DFT results

cubic inverse perovskite Ca$_3$GeO; PBEsol; shear modulus (Hill average): 53.12 GPa; Young's modulus (Hill average): 124.5 GPa; elastic constant C11: 135.4 GPa; elastic constant C12: 27.14 GPa; elastic constant C44: 52.45 GPa; Poisson's ratio (Hill average): 0.172
HfTaW2Si2 (Fmm2); PET-MAD-S 1.6 (machine-learned potential); shear modulus (Hill average): 117.3 GPa; Young's modulus (Hill average): 295.6 GPa; Poisson's ratio (Hill average): 0.260
ZnHgS$_2$ (Pmc2$_1$); Stillinger-Weber (force field); shear modulus (Hill average): 21.36 GPa; Young's modulus (Hill average): 58.42 GPa; Poisson's ratio (Hill average): 0.367; longitudinal speed of sound in a polycrystal: 4.073 km/s; transverse speed of sound in a polycrystal: 1.865 km/s; elastic Debye temperature: 222.3 K
Al$_4$Co$_6$WTi (Pmmm); PET-OMat-S (machine-learned potential); shear modulus (Hill average): 76.28 GPa; Young's modulus (Hill average): 199.9 GPa; highest zone-centre vibration of the computed cell: 348.8 cm⁻¹; Poisson's ratio (Hill average): 0.310; longitudinal speed of sound in a polycrystal: 5.969 km/s; transverse speed of sound in a polycrystal: 3.130 km/s
Al4Co4Ni4CuAg3 (Immm); MACE-MPA-0 (machine-learned potential); shear modulus (Hill average): 60.32 GPa; Young's modulus (Hill average): 160.1 GPa; highest zone-centre vibration of the computed cell: 284.6 cm⁻¹; energy of mixing from AlCoNiCu and AlCoNiAg in the Pmmm structure: 3.304 meV/atom; Poisson's ratio (Hill average): 0.327; longitudinal speed of sound in a polycrystal: 5.469 km/s
Mg3AuZn8 (R3m); PET-OMAD-S (machine-learned potential); shear modulus (Hill average): 39.21 GPa; Young's modulus (Hill average): 101.4 GPa; elastic constant C11: 137.4 GPa; elastic constant C12: 56.09 GPa; elastic constant C13: 50.98 GPa; elastic constant C33: 142.7 GPa
Zn$_5$ScMg$_4$ (P4/mmm); PBEsol; shear modulus (Hill average): 30.92 GPa; Young's modulus (Hill average): 79.20 GPa; elastic constant C11: 79.38 GPa; elastic constant C12: 46.49 GPa; elastic constant C13: 53.15 GPa; elastic constant C33: 77.95 GPa
Pt$_4$W$_3$Mo (Fmm2); PET-OMAD-S (machine-learned potential); shear modulus (Hill average): 145.9 GPa; Young's modulus (Hill average): 377.0 GPa; highest zone-centre vibration of the computed cell: 210.9 cm⁻¹; energy of mixing from MoPt and WPt in the Pmma structure: -1.542 meV/atom; Poisson's ratio (Hill average): 0.292; longitudinal speed of sound in a polycrystal: 5.014 km/s
Au$_6$MgBa$_2$Si (R$\bar{3}$m); PBEsol; shear modulus (Hill average): 20.61 GPa; Young's modulus (Hill average): 56.32 GPa; elastic constant C11: 115.0 GPa; elastic constant C12: 54.33 GPa; elastic constant C13: 54.00 GPa; elastic constant C33: 84.38 GPa
Mo$_2$Ta$_3$ (I4/mmm); EAM (force field); shear modulus (Hill average): 82.03 GPa; Young's modulus (Hill average): 217.8 GPa; elastic constant C11: 293.4 GPa; elastic constant C12: 168.7 GPa; elastic constant C13: 166.5 GPa; elastic constant C33: 305.6 GPa
AlAuTi (F$\bar{4}$3m); PBEsol; shear modulus (Hill average): 58.28 GPa; Young's modulus (Hill average): 152.1 GPa; elastic constant C11: 185.5 GPa; elastic constant C12: 102.7 GPa; elastic constant C44: 73.27 GPa; Poisson's ratio (Hill average): 0.305
Pt$_4$Y$_2$Sr$_3$ (C2/m); PET-OMAD-S (machine-learned potential); shear modulus (Hill average): 21.87 GPa; Young's modulus (Hill average): 57.68 GPa; highest zone-centre vibration of the computed cell: 177.6 cm⁻¹; Poisson's ratio (Hill average): 0.319; longitudinal speed of sound in a polycrystal: 3.104 km/s; transverse speed of sound in a polycrystal: 1.601 km/s
Au$_3$Ba$_6$Sb$_2$As (Immm); PET-OMat-S (machine-learned potential); shear modulus (Hill average): 14.75 GPa; Young's modulus (Hill average): 38.23 GPa; highest zone-centre vibration of the computed cell: 106.2 cm⁻¹; energy of mixing from Ba2AuSb and Ba2AuAs in the Fm-3m structure: 0.149 meV/atom; Poisson's ratio (Hill average): 0.296; longitudinal speed of sound in a polycrystal: 2.725 km/s
Al$_{10}$AuCuNi$_4$ (C2); PET-OMat-S (machine-learned potential); shear modulus (Hill average): 51.12 GPa; Young's modulus (Hill average): 134.5 GPa; highest zone-centre vibration of the computed cell: 416.4 cm⁻¹; energy of mixing from Ni2CuAl5 and Ni2AuAl5 in the P2 structure: -0.716 meV/atom; Poisson's ratio (Hill average): 0.316; longitudinal speed of sound in a polycrystal: 5.764 km/s
Mg4N2HF (Imma); PET-MAD-S 1.6 (machine-learned potential); shear modulus (Hill average): 54.08 GPa; Young's modulus (Hill average): 136.7 GPa; highest zone-centre vibration of the computed cell: 845.0 cm⁻¹; Poisson's ratio (Hill average): 0.264; longitudinal speed of sound in a polycrystal: 7.832 km/s; transverse speed of sound in a polycrystal: 4.438 km/s
Sn$_4$AuCo (P4/mmm); PET-OMat-S (machine-learned potential); shear modulus (Hill average): 18.41 GPa; Young's modulus (Hill average): 50.67 GPa; elastic constant C11: 93.66 GPa; elastic constant C12: 63.98 GPa; elastic constant C13: 48.94 GPa; elastic constant C33: 102.7 GPa
Cr6N2AsP (I-42m); r2SCAN (remark: doubtful); shear modulus (Hill average): 85.05 GPa; Young's modulus (Hill average): 219.7 GPa; highest zone-centre vibration of the computed cell: 630.0 cm⁻¹; energy of mixing from Cr3NAs and Cr3NP in the I4/mcm structure: -0.367 meV/atom; Poisson's ratio (Hill average): 0.291; longitudinal speed of sound in a polycrystal: 6.564 km/s
GaInCu$_6$Au$_8$ (Cmmm); SevenNet-l3i5 (machine-learned potential) (remark: doubtful: it relaxed to a cell whose proportions differ from the given one's by over 8%); shear modulus (Hill average): 18.58 GPa; Young's modulus (Hill average): 53.09 GPa; highest zone-centre vibration of the computed cell: 168.8 cm⁻¹; energy of mixing from Au4Cu3In and Au4Cu3Ga in the I4/mmm structure: -3.378 meV/atom; Poisson's ratio (Hill average): 0.429; longitudinal speed of sound in a polycrystal: 3.259 km/s
NaCl-type tin(II) selenide; PET-MAD-S 1.6 (machine-learned potential); shear modulus (Hill average): 25.99 GPa; Young's modulus (Hill average): 66.53 GPa; elastic constant C11: 118.0 GPa; elastic constant C12: 16.65 GPa; elastic constant C44: 16.04 GPa; Poisson's ratio (Hill average): 0.280; vs experiment: SnSe (α, Pnma): shear modulus = 16 GPa, Young's modulus = 39 GPa, Poisson's ratio = 0.22
WNb$_4$Si$_3$ (I4/mcm); PET-OMat-S (machine-learned potential); shear modulus (Hill average): 101.1 GPa; Young's modulus (Hill average): 258.9 GPa; elastic constant C11: 370.5 GPa; elastic constant C12: 129.9 GPa; elastic constant C13: 107.2 GPa; elastic constant C33: 345.2 GPa
Nb$_3$Si$_5$C$_8$ (P3m1); PET-MAD-S 1.6 (machine-learned potential); shear modulus (Hill average): 101.1 GPa; Young's modulus (Hill average): 259.8 GPa; elastic constant C11: 362.1 GPa; elastic constant C12: 76.93 GPa; elastic constant C13: 139.1 GPa; elastic constant C33: 391.6 GPa
Ni$_2$PtCo$_2$ (R$\bar{3}$m); PET-OMat-S (machine-learned potential); shear modulus (Hill average): 101.2 GPa; Young's modulus (Hill average): 258.7 GPa; elastic constant C11: 368.4 GPa; elastic constant C12: 134.0 GPa; elastic constant C13: 96.78 GPa; elastic constant C33: 356.8 GPa
Zn$_6$CuHf$_2$ (P$\bar{3}$m1); PET-OMat-S (machine-learned potential); shear modulus (Hill average): 25.48 GPa; Young's modulus (Hill average): 70.57 GPa; elastic constant C11: 154.5 GPa; elastic constant C12: 73.64 GPa; elastic constant C13: 84.57 GPa; elastic constant C33: 126.0 GPa
Y$_2$NBr$_3$ (C2/m); SevenNet-l3i5+D3(BJ) (machine-learned potential); shear modulus (Hill average): 13.78 GPa; Young's modulus (Hill average): 34.35 GPa; highest zone-centre vibration of the computed cell: 557.9 cm⁻¹; Poisson's ratio (Hill average): 0.246; longitudinal speed of sound in a polycrystal: 2.956 km/s; transverse speed of sound in a polycrystal: 1.715 km/s
Sc$_4$CSeS$_2$ (I4/mmm); PET-OMat-S (machine-learned potential); shear modulus (Hill average): 64.34 GPa; Young's modulus (Hill average): 158.7 GPa; elastic constant C11: 230.7 GPa; elastic constant C12: 35.83 GPa; elastic constant C13: 38.02 GPa; elastic constant C33: 209.0 GPa
Mg2Y2Pd8Sn3Pb (Cm); SevenNet-0 (machine-learned potential); shear modulus (Hill average): 15.34 GPa; Young's modulus (Hill average): 43.63 GPa; highest zone-centre vibration of the computed cell: 258.8 cm⁻¹; energy of mixing from MgYPd4Sn2 and MgYPd4Pb2 in the R-3m structure: -0.501 meV/atom; Poisson's ratio (Hill average): 0.422; longitudinal speed of sound in a polycrystal: 3.549 km/s
Zn$_3$Be$_3$Si$_5$GeAs$_{12}$ (P1); PET-MAD-S 1.6 (machine-learned potential); shear modulus (Hill average): 50.41 GPa; Young's modulus (Hill average): 122.7 GPa; highest zone-centre vibration of the computed cell: 516.1 cm⁻¹; energy of mixing from BeZnSi2As4 and BeZnGe2As4 in the C2 structure: -0.527 meV/atom; Poisson's ratio (Hill average): 0.217; longitudinal speed of sound in a polycrystal: 5.548 km/s
Bi$_2$Sb$_2$S$_2$Te$_3$Se (Cm); PET-OMat-S+D3(BJ) (machine-learned potential); shear modulus (Hill average): 16.96 GPa; Young's modulus (Hill average): 43.35 GPa; highest zone-centre vibration of the computed cell: 213.5 cm⁻¹; energy of mixing from BiSbSTe2 and BiSbSSe2 in the Cm structure: 11.05 meV/atom; Poisson's ratio (Hill average): 0.278
InCuAg$_4$ (P4/mmm); MACE-MPA-0 (machine-learned potential); shear modulus (Hill average): 15.75 GPa; Young's modulus (Hill average): 44.06 GPa; elastic constant C11: 86.86 GPa; elastic constant C12: 61.17 GPa; elastic constant C13: 69.46 GPa; elastic constant C33: 79.67 GPa
InCdRbBr$_6$ (P312); MACE-MPA-0+D3(BJ) (machine-learned potential); shear modulus (Hill average): 5.25 GPa; Young's modulus (Hill average): 13.90 GPa; elastic constant C11: 33.24 GPa; elastic constant C12: 17.79 GPa; elastic constant C13: 10.32 GPa; elastic constant C33: 9.52 GPa
Co$_4$Ru$_3$NiSi$_3$Ge (Pm); PET-OMat-S (machine-learned potential); shear modulus (Hill average): 79.25 GPa; Young's modulus (Hill average): 211.1 GPa; highest zone-centre vibration of the computed cell: 396.2 cm⁻¹; Poisson's ratio (Hill average): 0.332; longitudinal speed of sound in a polycrystal: 5.996 km/s; transverse speed of sound in a polycrystal: 3.007 km/s
ZrTiGe2O8 (I-4); MACE-MPA-0 (machine-learned potential); shear modulus (Hill average): 67.37 GPa; Young's modulus (Hill average): 180.7 GPa; energy of mixing from ZrGeO4 and TiGeO4 in the I41/a structure: 19.39 meV/atom; Poisson's ratio (Hill average): 0.341; longitudinal speed of sound in a polycrystal: 7.098 km/s; transverse speed of sound in a polycrystal: 3.487 km/s